Simulation summary

- Au₄LaCa₃ (space group #229): r2SCAN EFG V_zz (Ca) 0.43 ×10²¹ V/m², quadrupole asymmetry parameter for calcium 0.00, absolute value of eQV_zz/h at the calcium nucleus 0.428 MHz, maximum calcium nuclear quadrupole resonance (NQR) frequency 0.092 MHz, EFG V_zz (La) 0.00 ×10²¹ V/m²
- CrFeMg₃₀O₃₂ (space group #47): r²SCAN+U EFG V_zz (Fe) 16.6 ×10²¹ V/m², quadrupole asymmetry parameter for iron 0.06, EFG V_zz (Cr) 9.80 ×10²¹ V/m², quadrupole asymmetry parameter for chromium 0.69, absolute value of eQV_zz/h at the chromium nucleus 35.5 MHz, maximum chromium nuclear quadrupole resonance (NQR) frequency 19.1 MHz
- AuBaGe₃ (space group #107): r2SCAN EFG V_zz (Ba) 2.23 ×10²¹ V/m², quadrupole asymmetry parameter for barium 0.00, absolute value of eQV_zz/h at the barium nucleus 12.7 MHz, maximum barium nuclear quadrupole resonance (NQR) frequency 6.36 MHz
- Bi₄Al₂Sr₃ (space group #15): r²SCAN+rVV10 EFG V_zz (Al) 0.56 ×10²¹ V/m², quadrupole asymmetry parameter for aluminum 0.81, absolute value of eQV_zz/h at the aluminum nucleus 1.97 MHz, maximum aluminum nuclear quadrupole resonance (NQR) frequency 0.539 MHz